Q: What does DFT-r2SCAN give for Ti2S3 (Cc)?
A: The nearest neighbours (Ti–S) is 2.35 Å.

Task: estimate the DFT-r2SCAN result for NiCu3 (Pnma).
Answer: nearest neighbours (Cu–Cu) 2.48 Å, nearest neighbours (Ni–Cu) 2.49 Å and nearest neighbours (Ni–Ni) 2.49 Å

Q: What does DFT-r2SCAN give for BiWSbO6 (C2)?
A: The nearest neighbours (W–O) is 1.77 Å, the nearest neighbours (Sb–O) is 1.99 Å and the nearest neighbours (Bi–O) is 2.16 Å.

Q: What does DFT-r2SCAN give for Sr2Ni2Zn3 (C2/m)?
A: The nearest neighbours (Ni–Zn) is 2.44 Å and the nearest neighbours (Sr–Ni) is 2.93 Å.